Computed values

Q: What does transition-state theory on rev-vdW-DF2//r2SCAN+rVV10 (no better than guessing on published processes) give for the initial uptake of HfCl4 after the inhibitor ethanol (100 Pa; a layer with a one-molecule gap in each cell wherever it stays) on bare Cu(111) vs. hydroxylated monoclinic ZrO2(-111) (4.5 bridging OH nm⁻²) (precursor pressure of 10 Pa) (remark: this method missed its lab check on sticking probabilities; first steps on ideal surfaces, not a film's selectivity; the limits are for a further step that takes 1 s or no time; this approach missed its lab check on selectivity; uptake on ZrO2 may be too high)?
A: The minimum log10 ratio of the uptake rate on Cu(111) to that on ZrO2 at 150 °C is -8.8, the minimum log10 ratio of the uptake rate on Cu(111) to that on ZrO2 at 250 °C is -10.2, the minimum log10 ratio of the uptake rate on Cu(111) to that on ZrO2 at 350 °C is -11.1, the maximum log10 ratio of uptake rates, Cu(111) over ZrO2, at 150 °C (upper bound) is 0.0, the maximum log10 ratio of uptake rates, Cu(111) over ZrO2, at 250 °C (upper bound) is 0.0 and the maximum log10 ratio of uptake rates, Cu(111) over ZrO2, at 350 °C (upper bound) is -0.1.